Calculated properties

Compound  Symmetry  Case  Functional  Result
Sn1 Te8 Ti1 Zr2  P2/m  -  r2SCAN+D3(BJ)  lattice constant a 6.564 Å; b-axis lattice constant 8.068 Å; unit cell dimension c 6.934 Å
B2 Fe5 Si1  Fmmm  Ge-for-Si substitution (Ge_Si), 1 of 4 replaced  DFT (PBEsol)  lattice constant a 7.708 Å; b-axis lattice constant 7.711 Å; unit cell dimension c 10.16 Å; avg. dopant–NN distance (10 neighbors) 2.408 Å; change in cell volume per atom 0.975 %
Cd6 Mg1 Se1 Te6  R3m  Zn-for-Cd substitution (Zn_Cd) (site 4 of 6), 5.56% Zn doping  hybrid DFT (HSE06)  lattice constant a 4.570 Å; unit cell dimension c 78.36 Å; avg. dopant–NN distance (4 neighbors) 2.681 Å; change in cell volume per atom -0.974 %
Hg1 Se1 Te1 Zn1  R3m  Cu-for-Hg substitution (Cu_Hg) (next to 3 Se and 1 Te), 1 of 8 replaced  DFT (r2SCAN)  lattice constant a 4.305 Å; unit cell dimension c 42.30 Å; avg. dopant–NN distance (4 neighbors) 2.477 Å; change in cell volume per atom -2.453 %